Simulation summary

r2SCAN+rVV10 shifted to the HSE06 gap gives Mn2PtSe6 [C2/m] a refractive index in the long-wavelength limit of 4.33, a high-frequency dielectric constant ε∞ of 18.8, an index of refraction at 589 nm of 3.60, a long-wavelength refractive-index anisotropy of 0.856, a birefringence (λ = 589 nm) of 0.729 and an E_onset (direct absorption, α = 1/μm) of 0.73 eV.
DFT-r2SCAN gives AmOS [Cmce] a hull distance of 6 meV atom⁻¹, a cohesive energy Ec of 5.13 eV/atom, a density ρ of 9.08 g/cm³ and a formation energy per atom including spin-orbit coupling of -2.485 eV/atom.
DFT-r2SCAN predicts that Cu2Mg(PO4)2 [P1] has a magnetic moment of 0.00 μB/atom.
DFT-r2SCAN predicts that Na4Pd3IrO8 [C2/m] has a current spin polarisation P of -100 %.
DFT-r2SCAN predicts that La4CoNi [P21/m] has a hyperbolic spectral bandwidth Δ(ħω) of 0.00 eV and an average interband contribution to Im(ε) in the 800–2500 nm range of 43.
r2SCAN+U+rVV10 gives RbTl2TiBr6 [P-1] a centre of gravity of the occupied Ti 3d states with respect to the top of the valence band of -2.22 eV, a n(Br 4p) per atom summed over filled states of 5.5 and a centre of gravity of the occupied Br 4p states with respect to the top of the valence band of -2.41 eV.
DFT-r2SCAN gives SrNiUSe3 [Cmcm] an average QTAIM atomic volume of Sr of 19.3 Å3, an average QTAIM atomic volume of Ni of 14.6 Å3, an average QTAIM atomic volume of U of 20.6 Å3 and an average QTAIM atomic volume of Se of 30.3 Å3.
r2SCAN+U predicts that CaCr2O2(PO4)2 [Fddd] has a density ρ of 3.78 g/cm³.